calcium dicarbide-III (C2/m)
functional: hybrid DFT (HSE06)
computed energy band gap: 3.59 eV

DySnO3Cl (C2/m)
functional: hybrid DFT (HSE06)
remark: 4f levels left out
computed energy band gap: 4.95 eV

La-Ac-Pt compound LaAc4Pt4 (C2/m)
functional: DFT (r2SCAN)
remark: the magnetic order is undecided
magnetic moment: 0.03 μ_B/atom

bismuth indium selenide Bi4InSe7 (R-3m)
functional: r2SCAN+rVV10
E_form: -0.47 eV per atom

Fe15O16 (P1)
functional: HSE06, on the structure from r2SCAN+U, of the electrons alone, at long wavelengths
birefringence: 0.251
index of refraction: 2.369

BaLa8Co4 (I4/m)
functional: DFT (r2SCAN)
magnetic moment: 0.00 μ_B/atom

Co(IO3)2 (P21)
functional: r2SCAN+U
Λ_50 (r2SCAN+U phonon BTE, 300 K): 22.8 nm
r2SCAN+U BTE 4ph share of heat-carrying phonon scattering at T = 300 K: 8.3 %

Fe-Ni compound Fe5Ni4 (I4/mmm)
functional: r2SCAN+DMFT at 600 K with a fixed double counting
relative change in resistivity for a tenfold reduction in the assumed scattering rate: 4 %
DMFT-calculated S²/ρ in the PM phase at 600 K: 0.0 μW/(cm K²)
κ_el (DMFT, PM phase, T = 600 K): 17.1 W/m-K